Calculated properties

Hf<sub>2</sub>Ru<sub>6</sub>C in Fm-3m, neutral vacancy on the Hf sublattice (V<sub>Hf</sub>), simulation box of 36 atoms
functional: r2SCAN meta-GGA
mean radial displacement of the defect's first coordination shell (positive outward): -0.065 Å
largest displacement of a host atom: 0.075 Å

orthorhombic Pt<sub>3</sub>Si, Sb on the Si site (Sb<sub>Si</sub>), 1 of 8 replaced
functional: r2SCAN+rVV10+SOC
mean density of states in a window of roughly ±0.4 eV centred on E<sub>F</sub>: 0.322 states/eV per atom

Hf<sub>2</sub>CrRh(110) in P4/mmm, 4.5-Å-thick slab
functional: HSE06 hybrid DFT
mean density of states in a window of roughly ±0.2 eV centred on E<sub>F</sub>: 0.574 states/eV per atom
spin polarization near E<sub>F</sub>: -32.91 %
largest on-site spin moment: 3.587 μ_B

Pd3Te4 in C2/m, neutral Pd vacancy (7-fold site), 28-atom cell
functional: r2SCAN meta-GGA
mean radial displacement of the defect's first coordination shell (positive outward): -0.026 Å
largest displacement of a host atom: 0.190 Å